{"compound": "CaZn(SO4)2", "space_group": "#147", "method": "r2SCAN", "shortest S–O distance [angstrom]": 1.47, "shortest Zn–O distance [angstrom]": 2.06, "shortest Ca–O distance [angstrom]": 2.57}
{"compound": "MgZr2TiN (magnesium zirconium titanium nitride)", "space_group": "#123", "method": "r2SCAN", "shortest Ti–N distance [angstrom]": 2.05, "shortest Zr–N distance [angstrom]": 2.29, "shortest Mg–Zr distance [angstrom]": 3.07}
{"compound": "Y3FePd12", "space_group": "P4/mmm", "method": "r2SCAN", "shortest Fe–Pd distance [angstrom]": 2.70, "Pd–Pd nearest-neighbor distance [angstrom]": 2.70, "shortest Y–Pd distance [angstrom]": 2.87}
{"compound": "KCaAsO4·8H2O", "space_group": "#38", "method": "r2SCAN+rVV10", "shortest H–O distance [angstrom]": 0.98, "shortest As–O distance [angstrom]": 1.69, "shortest Ca–O distance [angstrom]": 2.44, "shortest K–O distance [angstrom]": 2.72}
{"compound": "RbNaRhCl6 (rubidium sodium rhodium chloride)", "space_group": "#149", "method": "r2SCAN+rVV10", "shortest Rh–Cl distance [angstrom]": 2.32, "shortest Na–Cl distance [angstrom]": 2.74, "shortest Rb–Cl distance [angstrom]": 3.22}
{"compound": "ErNi2B2C", "space_group": "I4/mmm", "method": "r2SCAN", "shortest B–C distance [angstrom]": 1.49, "shortest Ni–B distance [angstrom]": 2.07, "shortest Er–C distance [angstrom]": 2.46}
{"compound": "BaMg30CrO32", "space_group": "P4/mmm", "method": "r2SCAN+U", "shortest Mg–O distance [angstrom]": 1.89, "shortest Cr–O distance [angstrom]": 2.09, "shortest Ba–O distance [angstrom]": 2.38}
{"compound": "CuMgMn3O8 (copper magnesium manganese oxide)", "space_group": "#12", "method": "r2SCAN+U", "shortest Mn–O distance [angstrom]": 1.89, "shortest Cu–O distance [angstrom]": 1.99, "shortest Mg–O distance [angstrom]": 2.04}